PBEsol on HSE06 geometries predicts that titanium-site yttrium neighboring titanium-site yttrium (Y_Ti–Y_Ti) in anatase (TiO2) (q = -1, S = 1/2, approximately C1 symmetry) has a spin population summed over all O atoms of 1.04 electrons, a spin population summed over all Ti atoms of -0.04 electrons and a spin population summed over all Y atoms of 0.00 electrons.
r2SCAN+rVV10 gives AsH3 adsorbed on bare Ta(110) (coverage 0.81 per nm², reacted: split into As (on Ta) and 3 × H (on Ta), 3 As-H bonds opened) (remark: this method missed its lab check) an energy change on reactive adsorption of the gas-phase molecule (negative if exothermic) of -6.41 eV.
r2SCAN predicts that the bound Br–vacancy pair, with the vacancy on the V site, in VSi2 [P6222, hexagonal] (4 V and 8 Si neighbouring Br, after migration of one Si from its own sublattice to that of V) has a lowest of the three local vibrational mode energies of Br (host atoms fixed) of 22 meV, a second-lowest of the three local vibrational mode energies of Br (host atoms fixed) of 24 meV and a highest of the three localised-mode energies of bromine (frozen host) of 26 meV.
LAK on r2SCAN geometries predicts that an O atom (bonded to 1 In, 1 Ga and 1 Zn; 2.76 Å from the defect) at an O vacancy with two H 2.2 and 4.7 Å away (charge +2; as one H on metal and a hydroxyl; the missing O was bonded to 2 In, 1 Ga and 1 Zn; the metals nearest to the vacant site are Zn at 2.0 Å, Ga at 2.1 Å, In at 2.5 Å, In at 2.9 Å and Ga at 3.2 Å) in amorphous In-Ga-Zn oxide (In:Ga:Zn = 1:2:1) (remark: such values missed their lab check; a learned potential made the glass) has a nuclear quadrupole coupling constant C_Q of ¹⁷O of 3.99 MHz.
PBEsol gives the band of the Hf-O stretch of O bonded to Hf and Si (mixed with the Si-O stretch of O bonded to Hf and Si; motion of the slab's own bonds; one mode per cell) at the reacting site after the step O-H* + HfCl4 → O-HfCl3* + HCl on Si0.5Ge0.5(100) with OH at each dimer's Si site and H at its Ge site, arranged on alternate sides of the dimer row (1.2 nm² supercell) (remark: not checked against measurements; one random arrangement of the alloy; the product may have lower forms) an I_IR per cell (E ⊥ surface) of 0.2 km/mol.
DD-PBE0 on HSE06 geometries predicts that aluminum-site tantalum (Ta_Al) in AlN (charge 0, spin 1, about C3v symmetry, nucleus: Ta with 5 N at 2.04 to 2.65 Å, part of the defect and with the most spin) (remark: transition-metal guests' couplings missed their lab check; the orbital term is left out, and may be large; the isotropic part lacks core polarization) has an anisotropic hf constant b(¹⁸¹Ta) (defined by A∥ = a + 2b) of 25.1 MHz.
DLPNO-CCSD(T)/CBS//B3LYP-D4 plus ωB97M-V/SMD solvation gives the reaction in water from reactants SiF3(CH2SiH3) and H3PO4 to products SiH3(CH3) and SiF3(OP(O)(OH)2) (1 mol dm⁻³ in pure water, undissociated forms, no explicit solvent) (remark: checked against only a few measurements) a Δ_rG(25 °C) of -61.6 kJ/mol.
optB86b-vdW on r2SCAN geometries gives tantalum-site scandium (Sc_Ta) in TaN [P-6m2, hexagonal] (rich limits from the elemental reference phases or the onset of spontaneous vacancy formation, neglecting secondary compound phases) (remark: not checked against measurements) a defect formation energy of dissolved Sc, Ta-rich chemical potentials, bulk Sc reference of -0.18 eV and a defect formation energy of dissolved Sc, N-rich chemical potentials, bulk Sc reference of -2.85 eV.
binary-encounter-Bethe (BEB) theory on G0W0 levels//ωB97X-D3(BJ) predicts that gaseous SiMe(OH) (name: hydroxo(methyl)silicon) (remark: not checked against measurements) has a Maxwellian electron-impact ionization rate coefficient at T_e = 2 eV of 3.9e-16 m³/s, a Maxwellian electron-impact ionization rate coefficient at T_e = 3 eV of 2.5e-15 m³/s, a Maxwellian electron-impact ionization rate coefficient at T_e = 5 eV of 1.4e-14 m³/s and a Maxwellian electron-impact ionization rate coefficient at T_e = 10 eV of 6.6e-14 m³/s.
ωB97M-V//ωB97X-D3(BJ) predicts that the gas-phase dissociation BMe3(PMe3) → BMe2(PMe3) + CH3 (remark: not checked against measurements) has an energy required to break the bond at T = 0 K of 3.68 eV.
LAK on r2SCAN geometries predicts that an O atom (bonded to 3 In and 1 Ga; 3.70 Å from the defect) at interstitial H (charge -1; as H on metal; nearest metals In at 1.8 Å, Ga at 2.5 Å, Ga at 2.8 Å, Ga at 2.9 Å and Ga at 3.0 Å) in non-crystalline In-Ga oxide of metal composition In:Ga = 2:1 (remark: such values missed their lab check; a learned potential made the glass; usually not the lowest form at this charge; includes a lasting rearrangement of the glass) has a nuclear quadrupole coupling constant C_Q of ¹⁷O of 1.19 MHz.
G0W0@ωB97X-D3(BJ)//ωB97X-D3(BJ) gives gaseous SiMe2(OMe) (name: methoxodimethylsilicon) (remark: not checked against measurements) an electron binding energy of occupied level 7, numbered downward from the highest with degenerate levels taken together of 13.7 eV, an electron binding energy of occupied level 8, numbered downward from the highest with degenerate levels taken together of 14.0 eV, an electron binding energy of occupied level 9, numbered downward from the highest with degenerate levels taken together of 14.5 eV, an electron binding energy of occupied level 10, numbered downward from the highest with degenerate levels taken together of 14.8 eV, an electron binding energy of occupied level 11, numbered downward from the highest with degenerate levels taken together of 15.6 eV and an electron binding energy of occupied level 12, numbered downward from the highest with degenerate levels taken together of 17.1 eV.
HSE06 predicts that zirconium-site germanium neighboring oxygen-site nitrogen (Ge_Zr–N_O) in monoclinic ZrO2 (charge 0, spin 1/2, on the O site with 3 Zr at a mean 2.09 Å, about C1 symmetry, nucleus: O with 1 Ge at 2.00 Å and 3 Zr at 2.18 to 2.34 Å, 2.9 Å from the atom with the most spin) (remark: this charge is never the stable one) has a smallest-magnitude principal value of the ¹⁷O hyperfine tensor of -0.28 MHz, an intermediate-magnitude principal value of the ¹⁷O hyperfine tensor of -0.78 MHz, a ¹⁷O HFC principal value A_ii (greatest in magnitude) of -8.74 MHz and a core correction A_1c to the ¹⁷O Fermi-contact hyperfine coupling of 1.82 MHz.
r2SCAN+rVV10//rev-vdW-DF2 gives H2O adsorbed on Ru(0001) precovered with 0.6 cymene per nm² (1.59 nm² cell, cymene: p-cymene) (remark: the same calculation in rev-vdW-DF2 missed its lab check on clean surfaces; the clean surface's cell may differ in width) a change in adsorption energy relative to the clean surface (positive = weaker binding) of 0.07 eV.
r2SCAN+rVV10 predicts that a short-circuited metal/ferroelectric/metal stack of wurtzite Al0.67Sc0.33N (0001) on Pt(111), topped by Au(111) (8 cation planes thick, ordered alloy with zigzag chains of the rarer cation, fcc Pt and fcc Au strained to fit the film, abrupt single-domain model, polarized away from the top interface, at the interface that the polarization points toward) (remark: not checked against measurements) has an areal density of contacts between aluminum in the film and platinum in the electrode of 10.9 per nm², a length of the shortest contact between aluminum in the film and platinum in the electrode of 2.52 Å, a mean contact distance d(Al_film–Pt_electrode) of 2.70 Å, an areal density of contacts between scandium in the film and platinum in the electrode of 14.5 per nm², a length of the shortest contact between scandium in the film and platinum in the electrode of 2.69 Å and a mean contact distance d(Sc_film–Pt_electrode) of 3.14 Å.
HSE06-D3(BJ)//r2SCAN+rVV10 with a CCSD(T) cluster correction predicts that the etch step (*CH2)SiF(CH3)2 + HF(g) + NH3(g) → *CH3 + NH3(g) + SiF2(CH3)2(g) (HF breaking the last Si-C back bond, with NH3 as the proton's relay) on low-cristobalite SiO2(101) carrying 4.9 single silanol (≡Si–OH) sites per nm² (1.63 nm² supercell) (remark: not checked against measurements) has an energy of reaction for infinitely separated reactants and products of -1.10 eV, an energy change on forming the adsorbed products from the separated reactants of -2.18 eV and a ΔE_des for removal of both gas-phase products of 1.08 eV.
CCSD(T)//ωB97X-D3(BJ) predicts that the dipolar dissociation (DD) channel e⁻ + Ni(O2CH)2 → [O2CH]⁻ + [Ni(O2CH)]⁺ + e⁻ (gas phase) (remark: not checked against measurements; a ground state's spin is unsure) has a thermodynamic threshold (T = 0 K) of 9.20 eV.
r2SCAN ΔSCF on HSE06 geometries predicts that a Hf atom (bonded to 6 O at 1.92 to 2.41 Å; 2.5 Å from the defect's centre; 0.6 Å into the amorphous HfO2 from the interface) at an O vacancy with added NH (charge +6; 1.6 Å into the amorphous InGaZn4O7 from the interface) in a stack of amorphous HfO2 on amorphous InGaZn4O7 (remark: atoms' shifts narrowly missed their lab check; one small model of the interface; includes a wider rearrangement of the stack; an unsure alignment; atoms move off their sites; the passivant doesn't stay bonded at the defect; the frozen core made Hf's shifts 21% too large in test molecules) has a core-level shift (CLS) of Hf 4f from its mean binding energy inside the pristine (defect-free) amorphous HfO2 of 0.40 eV.
r2SCAN gives an O atom (neighbours Ga at 1.92 Å (which has 5 O), Zn at 2.03 Å (4 O), In at 2.19 Å (4 O), In at 2.27 Å (6 O); 2.66 Å from the defect) at an O vacancy holding two H (charge 0; as two H on metals; the missing O was bonded to 1 In, 1 Ga and 1 Zn; nearest metals Ga at 1.7 Å, Zn at 2.1 Å, In at 2.2 Å, Zn at 3.4 Å and Ga at 3.5 Å) in amorphous In-Ga-Zn oxide (In:Ga:Zn = 2:1:2) (remark: not checked against measurements; a learned potential made the glass; with the core hole its sign may differ) an initial-state contribution to the O 1s binding energy shift from the average over O atoms in the defect-free film of 0.39 eV and an initial-state O 1s core-level binding energy shift relative to the same atom in the defect-free structure of -0.29 eV.
LDA on r2SCAN+rVV10 geometries gives the 180° domain wall on (010) in polar orthorhombic (Pca21) HfO2 (-3% a-axis and 0% b-axis strain transverse to the polar axis, tetragonal pattern maintained, polar layers in registry) (remark: not checked against measurements; may be far too low, as this method favours a form midway through the step) an E_b for whole-wall migration by one step, oxygen staying within its cation tetrahedron of 69.1 mJ/m².
r2SCAN with half a core hole gives an O atom (neighbours Ga at 1.84 Å (which has 4 O), In at 2.11 Å (6 O), In at 2.14 Å (5 O); 2.73 Å from the defect) at an O vacancy (charge 0; the missing O was bonded to 1 In and 2 Ga; nearest metals In at 1.7 Å, Ga at 1.8 Å, Ga at 2.6 Å, Ga at 3.1 Å and In at 3.8 Å) in amorphous indium gallium zinc oxide with an atomic ratio of In:Ga:Zn = 3:2:1 (remark: such values missed their lab check; a learned potential made the glass) an O K-edge absorption onset shift relative to the same atom without the defect of 0.16 eV and an O K-edge XAS centroid shift vs. the same atom in the defect-free structure of -0.20 eV.
LAK ΔSCF on r2SCAN geometries gives an O atom (neighbours Ga at 1.86 Å (which has 4 O), Ga at 1.92 Å (5 O), Ga at 1.98 Å (6 O)) in Ga2O3 (amorphous) (sample 8, generated by quenching, no defect introduced) (remark: not checked against measurements; a learned potential made the glass) an O 1s binding energy relative to the average for oxygen in the defect-free film of -0.89 eV.
r2SCAN+rVV10 predicts that a shorted capacitor of polar (Pca21) HfO2 (001) between W(110) electrodes (8 cation planes thick, bcc W strained to fit the film, abrupt single-domain model, polarization counted from cubic fluorite, with 1/2 H added for each outermost cation at its top interface, polarized toward the top interface, planes counted from the interface that the polarization points away from) (remark: not checked against measurements) has a local density of states at the Fermi energy in cation plane 7 of 0.0072 per eV per cation and a local density of states at the Fermi energy in cation plane 8 of 0.20 per eV per cation.
RPBE on r2SCAN geometries gives boron-site germanium (Ge_B) in ZrB2 [P6/mmm, hexagonal] (remark: not checked against measurements; may not be converged with the cell's size) a solution energy of Ge relative to bulk Ge and bulk B of 3.28 eV.